Computed values

Cu2 In2 O3 S1 in #8 / RPA@r2SCAN (remark: doubtful: the cells may differ in a second way, such as a distortion that only some of them made, so their differences needn't come from the stated change) / formation energy per atom -1.1 eV per atom
Rh3 Zn1 in #221 / DFT (PBEsol) / formation energy per atom -0.1 eV per atom
CsKMnF2Cl4 in I-4m2 / DFT (r2SCAN) / formation energy per atom -2.1 eV per atom
CdGa4Bi4O in R3m / DFT (PBEsol) / formation energy per atom -0.1 eV per atom
ScTiMn4 in F-43m / hybrid DFT (HSE06) (remark: doubtful: it includes the strain energy of another functional's geometry) / formation energy per atom 0.8 eV per atom
Ga1 Hf4 In1 N2 in #187 / r2SCAN+D3(BJ) / formation energy per atom -1.2 eV per atom
ZrTiGe in P-62m / DFT-LDA / formation energy per atom -0.8 eV per atom
Ga2 O11 Si4 in #2 / DFT-LDA (remark: doubtful: it includes the strain energy of another functional's geometry) / formation energy per atom -2.8 eV per atom
Al5 Mo1 Nb1 Rh1 in #25 / vdW-DF (remark: doubtful: it includes the strain energy of another functional's geometry) / formation energy per atom -0.4 eV per atom
Ge2 In1 La4 Sn1 Zn4 in #44 / TM (remark: doubtful: it includes the strain energy of another functional's geometry) / formation energy per atom -0.6 eV per atom
CoRh7 in Fm-3m / DFT-LDA (remark: not the ground state; doubtful) / formation energy per atom 0.0 eV per atom
Ca3 S5 Se1 Zn3 in #156 / DFT-LDA (remark: doubtful: it includes the strain energy of another functional's geometry) / formation energy per atom -1.3 eV per atom